{"compound": "Sc5SeS4", "space_group": "R-3m", "system": "(10-17) face", "method": "r²SCAN+rVV10", "specific surface energy [J/m^2]": 0.97}
{"compound": "In3AlN4", "space_group": "Cm", "system": "(10-1) face", "method": "r²SCAN+rVV10", "specific surface energy [J/m^2]": 1.75}
{"compound": "Sc4As3S", "space_group": "Cmmm", "method": "DFT-r2SCAN", "γ (most stable face and termination) [J/m^2]": 0.70, "electron work function for the energetically most favorable surface orientation and termination [eV]": 3.25}
{"compound": "lutetium orthovanadate (LuVO4)", "space_group": "Cmcm", "system": "(021) face", "method": "DFT-r2SCAN", "specific surface energy [J/m^2]": 0.85}
{"compound": "Cu2CdSiTe2S2", "space_group": "C2", "method": "an optimally tuned hybrid (PBE-based, with a spin-orbit correction)", "calculated band gap indirectness (E_dir − E_g) from the optimally tuned hybrid [eV]": 0.00}
{"compound": "V2RuPt", "space_group": "I4/mmm", "method": "DFT-r2SCAN", "cell volume per atom [Å^3/atom]": 13.8}
{"compound": "Ca2MnF6", "space_group": "I4/mmm", "method": "r²SCAN+U+rVV10", "bulk modulus B_0 [GPa]": 100}
{"compound": "InAlO3", "space_group": "C2/m", "system": "(100) surface, against: SiC", "method": "HSE06, as a correction to r²SCAN", "IP (HSE06) [eV]": 7.59, "depth of the HSE06 conduction band minimum below the vacuum level [eV]": 3.24}
{"compound": "MoNiP", "space_group": "Pnma", "system": "(112) surface, no spin", "method": "DFT-r2SCAN", "vacuum work function [eV]": 4.72}
{"compound": "TaV2C", "space_group": "Cmcm", "method": "DFT-r2SCAN", "density [g/cm3]": 10.39, "decomposition energy (negative if stable) [meV per atom]": 51, "E_coh [eV atom⁻¹]": 6.64, "total DOS at the Fermi energy [per eV per atom]": 0.36}
{"compound": "iron(II) oxide (FeO)", "space_group": "C2/c", "system": "double counting: following, kelvin: 600", "method": "PBEsol+DMFT at 600 K", "magnetic-ion character at the poorer band edge in DMFT, set to 0 if gapless or if a wide band determines the gap [%]": 0.00}
{"compound": "Hf2NiGe2", "space_group": "C2/m", "method": "DFT-r2SCAN", "calculated band gap [eV]": 0.00}
{"compound": "BaRh3Pb2", "space_group": "P6/mmm", "system": "neutral Rh vacancy, Rh-rich", "method": "DFT-r2SCAN", "E_form [eV]": 0.42}
{"compound": "(SF6)(SeF6)7", "space_group": "R-3", "system": "(11-23) face", "method": "r²SCAN+rVV10", "specific surface energy [J/m^2]": 0.12}
{"compound": "CaAu2Sn3", "space_group": "C2/m", "system": "(201) face", "method": "DFT-r2SCAN", "E_ads of COOH (r2SCAN) [eV]": -1.49, "E_ads of HCOO (r2SCAN) [eV]": -3.33, "ΔE_ad(COOH) − ΔE_ad(HCOO) from DFT with r²SCAN [eV]": 1.836}
{"compound": "BaZnBi2", "space_group": "I4/mmm", "method": "DFT-PBEsol", "total magnetic moment per atom [μB per atom]": 0.00}
{"compound": "Cs2SnS3", "space_group": "C2/m", "method": "PBE0", "calculated direct gap E_g^dir [eV]": 4.22, "bandgap calculated with spin–orbit coupling (SOC) [eV]": 4.21, "density [g/cm3]": 3.52, "decomposition energy (negative if stable) [meV per atom]": -35}
{"compound": "FeCo4Al3", "space_group": "P4/mmm", "system": "V_Co^0 defect, Co-rich conditions", "method": "DFT-r2SCAN", "E_form [eV]": 1.33}
{"compound": "Fe5AlSi4", "space_group": "P21", "method": "DFT-r2SCAN", "density [g/cm3]": 6.17, "decomposition energy (negative if stable) [meV per atom]": 41, "E_coh [eV atom⁻¹]": 4.82, "total DOS at the Fermi energy [per eV per atom]": 0.40}
{"compound": "GaHf3N2", "space_group": "P63/mmc", "method": "DFT-r2SCAN", "γ (most stable face and termination, N-rich limit) [J/m^2]": 1.73, "electron work function for the energetically most favorable surface orientation and termination in the nitrogen-rich limit [eV]": 3.32}
{"compound": "barium thiosilicate (Ba2SiS4)", "space_group": "P21/m", "system": "(010) face", "method": "DFT-r2SCAN", "specific surface energy [J/m^2]": 0.39}
{"compound": "Mg3SnV16O36", "space_group": "I4", "method": "r²SCAN+U", "cell volume per atom [Å^3/atom]": 11.6}
{"compound": "Y3SnN2", "space_group": "P63/mmc", "method": "DFT-r2SCAN", "elongation of the Wulff shape": 1.53, "degree of flatness of the equilibrium particle shape": 1, "percentage of total facet area from the dominant form in the equilibrium morphology [%]": 42, "area-averaged γ of the equilibrium crystal shape (ECS) [J/m^2]": 1.29, "energy of formation of a 5 nm nanocrystal [eV atom⁻¹]": -1.344, "equilibrium morphology sphericity": 0.92}
{"compound": "rock-salt germanium telluride", "system": "(210) face", "method": "r²SCAN+rVV10", "remark": "perhaps lowered by a distortion", "specific surface energy [J/m^2]": 0.41}
{"compound": "Cu2SnSeS2", "space_group": "Imm2", "method": "DFT-PBEsol", "area-averaged γ of the equilibrium crystal shape (ECS) [J/m^2]": 0.368, "percentage of total facet area from the dominant form in the equilibrium morphology [%]": 48, "degree of flatness of the equilibrium particle shape": 1.08, "elongation of the Wulff shape": 1.15, "equilibrium morphology sphericity": 0.90, "energy of formation of a 5 nm nanocrystal [eV atom⁻¹]": -0.264}
{"compound": "Rb(O2)3", "space_group": "C2/c", "method": "DFT-r2SCAN", "E_f [eV atom⁻¹]": -0.43}
{"compound": "HfMn2", "space_group": "P63/mmc", "system": "(10-10) face", "method": "DFT-r2SCAN", "specific surface energy [J/m^2]": 2.07}
{"compound": "La2Pt3Ge", "space_group": "Pmm2", "method": "DFT-r2SCAN", "density [g/cm3]": 11.43, "decomposition energy (negative if stable) [meV per atom]": 29, "E_coh [eV atom⁻¹]": 5.95, "total DOS at the Fermi energy [per eV per atom]": 0.49}
{"compound": "SrTe2", "space_group": "Pa-3", "method": "r²SCAN+rVV10", "total magnetic moment per atom [μB per atom]": 0.00}
{"compound": "TiCd5", "space_group": "Cmmm", "method": "DFT-r2SCAN", "bulk modulus B_0 [GPa]": 70}
{"compound": "Ba2CaUO6", "space_group": "P21/c", "method": "DD-r²SCANH with spin-orbit coupling", "calculated band gap [eV]": 4.80}
{"compound": "silicon monoselenide (SiSe)", "space_group": "C2/m", "system": "start: HSE06", "method": "G0W0 from HSE06", "lowest direct HSE06+G0W0 bandgap [eV]": 1.32, "G0W0 offset of the lowest direct gap above the band gap (HSE06 starting point) [eV]": 0.33}